Within transition-state theory on r2SCAN+rVV10, a single Ag adatom at a close-packed step of Mo(110) (remark: this method missed its lab check on barriers; the slab's magnetism may be an artefact) is found to have a terrace hopping rate per path at 25 °C of 7.1e+08 s⁻¹, a terrace hopping rate per path at 100 °C of 2.8e+09 s⁻¹, a terrace hopping rate per path at 250 °C of 1.3e+10 s⁻¹ and a terrace hopping rate per path at 400 °C of 3.1e+10 s⁻¹.
Within r²SCAN, an As_O center in wurtzite zinc(II) oxide (zero net charge, N↑ − N↓ = 1) is found to have a minimum principal value of the onsite force-constant tensor Φ_ii of the arsenic atom of 10.2 eV/Å², a middle eigenvalue of the on-site force-constant matrix of As of 12.6 eV/Å² and an on-site force constant of As along the stiffest direction of 13.6 eV/Å².
Within ωB97M(2)//PBE0-D3(BJ), the gas-phase reaction [Ba(OtBu)2]2 → 2 Ba(OtBu)2 (remark: not checked against measurements) is found to have a dissociation enthalpy at 298 K of 227.0 kJ mol⁻¹.
an interstitial O2 molecule in amorphous In-Ga-Zn oxide (In:Ga:Zn = 3:1:1) (at a site beside a void where it rests at charge 0 as a triplet O2 molecule, with O bonded to no metal, and O bonded to In at 2.61 Å) was studied in HSE06 (relaxed in HSE06) (remark: a learned potential made the glass; not checked against measurements, and a related check on crystals missed; one site in one model), where its trap depth E_c − E_t (0/2−) equals 0.15 eV, its trap depth E_c − E_t (0/1−) equals 0.40 eV and its trap depth E_c − E_t (1−/2−) equals -0.11 eV.
Within HSE, B2 ScAl (at the r2SCAN equilibrium geometry) is found to have a ⟨v_F⟩ of 6.46 ×10⁵ m/s.
Within r²SCAN, a peroxide-type STH defect (q = +2) in a-InGaZnO (In/Ga/Zn = 4/2/3) (on atoms within a few Å of an O site at the top of the valence band, originally bonded to In at 2.10 Å, In at 2.11 Å, In at 2.17 Å, Zn at 2.34 Å, Fermi level at the conduction band minimum, against the perfect film) (remark: a learned potential made the glass; not checked against measurements, and a related check on crystals missed; one site in one model; the holes would rather be in the valence band) is found to have a formation energy in charge state +2 of 2.71 eV.
an O vacancy holding two H in amorphous Ga-Zn oxide (Ga:Zn = 1:2) (mean over sites) was studied in r²SCAN (remark: a learned potential made the glass; not checked against measurements), where its minimum single-hop migration barrier of H among metal sites, q = 0 equals 0.59 eV, its metal-to-oxygen transfer barrier for one of two metal-bound H (lowest single hop, giving M–H and OH, charge state 0) equals 1.45 eV and its min. single-hop barrier (2 metal-bound H → H₂, charge 0) equals 1.42 eV.
Within PBE0-D3(BJ)//ωB97X-D3(BJ), the gas-phase silylation Nb(CH3O)5 + SiH4 → Nb(CH3O)4(SiH3) + CH3OH (remark: not checked against measurements) is found to have an enthalpy barrier at 298 K with respect to the free reactants on the singlet potential energy surface of 111.1 kJ mol⁻¹.
Within r2SCAN+rVV10, a single Mo adatom on Co(0001) under 1.5% of biaxial tension (remark: this method missed its lab check on metal adatoms; functionals disagree on its spin) is found to have an E_b of the adatom relative to the free atom (negative = bound) of -3.354 eV.
Within ωB97M-V//r2SCAN+rVV10, the reaction O-H* + RuCp2 → O-Ru(C5H5)* + CpH (RuCp2 = bis(cyclopentadienyl)ruthenium) on amorphous Al₂O₃ surface bearing 7.2 OH groups per nm² (surface cell area 1.11 nm²) (remark: not checked against measurements; one patch of a glass that a learned potential made; the slab has a lower form) is found to have an energy of the adsorbed products relative to the separated reactants of 0.81 eV, a reaction energy from the separated reactants to the separated products of 1.49 eV and a product desorption energy of 0.68 eV.
Si on Hf's site next to interstitial N in monoclinic HfO2 in P21/c (charge +1, C1 symmetry, local vibrational mode: the highest of 4) was studied in RPBE at r2SCAN's lattice (remark: its lab check passed, but had no case like this), where its harmonic vibrational frequency equals 987 cm^-1.
An H atom (neighbours Zn at 1.67 Å (which has 3 O), Zn at 1.68 Å (3 O); nearest O at 2.27 and 2.49 Å) at interstitial H (charge 0; as H on metal; nearest metals Zn at 1.7 Å, Zn at 1.7 Å, In at 2.8 Å, Zn at 3.0 Å and In at 3.0 Å) in amorphous In-Zn mixed oxide with a molar In-to-Zn ratio of 1:5 was studied in HSE06 on r2SCAN geometries (remark: a learned potential made the glass; the structure isn't a minimum in HSE06; this form is never the stable one in HSE06), where its local s spin magnetization inside the PAW sphere equals 0.108 electrons.
the reaction Al(CH3CH(CH2)CH3)(iPr-amd)* → Al(CH3CH(CH2)CH3)* + iPr-amd* on Al/Ni-terminated NiAl(110) (iPr-amd: N,N'-diisopropylacetamidinate) was studied in harmonic transition-state theory on rev-vdW-DF2 (remark: this method missed its lab check on barriers; the saddle has no imaginary mode on a rigid slab; DFT didn't follow the whole path), where its lg(k_fwd/s⁻¹) at 200 °C equals 3.9, its lg(k_fwd/s⁻¹) at 300 °C equals 5.6, its lg(k_fwd/s⁻¹) at 400 °C equals 6.7 and its log10 of the reverse rate constant in s⁻¹ at 300 °C, per site at unit coverages equals 8.7.
the gas-phase reaction W(CO)5(OH2) → W(CO)4(OH2) + CO was studied in PBE0-D3(BJ) (remark: this method missed its lab check), where its reaction enthalpy for bond cleavage at 298 K equals 171.1 kJ mol⁻¹ and its ΔrS(298 K, 1 bar) equals 143 J/(mol K).
The etch step NF3(g) → F (on 3 W) + NF2 (on 1 W) (NF3 breaking its N-F bond) on bare WC(0001), ending in W (0.88 nm² cell) was studied in r2SCAN+rVV10, where its Bader charge of the reacting N atom at the transition state equals 0.54 e and its Bader charge of the reacting F atom at the transition state equals -0.40 e.
Within transition-state theory on r2SCAN+rVV10, MoO2Cl2 adsorbed on a full inhibitor layer of (dimethylamino)trimethylsilane (bound by SiMe3(NMe2) + H* → SiC3H9* + C2H7N; 3.4 per nm²), less one molecule per cell, on amorphous InGaZnO₄ surface bearing 6.9 OH groups per nm² (surface cell area 1.16 nm²) (remark: not checked against measurements; one patch of a glass that a learned potential made; the slab has a lower form; with estimated vibrations) is found to have an activation energy of non-dissociative desorption at 400 °C (Arrhenius) of 1.28 eV, a lg(A/s⁻¹) for desorption of the undissociated molecule, T = 400 °C of 17.0, a log10 of the rate coefficient for molecular desorption in s⁻¹ at 250 °C of 4.6, a log10 of the rate coefficient for molecular desorption in s⁻¹ at 400 °C of 7.4 and a log10 of the rate coefficient for molecular desorption in s⁻¹ at 550 °C of 9.1.